WSi [P4/nmm, #129], partner: MgO(001); PBEsol; adhesion energy per unit area on MgO(001) calculated with PBEsol 1.74 J/m²
Al₄FeMn [P4/mmm, #123], partner: MgO(001); PBEsol; adhesion energy per unit area on MgO(001) calculated with PBEsol 1.77 J/m²; W_ad/W_coh with MgO(001) (PBEsol) 0.61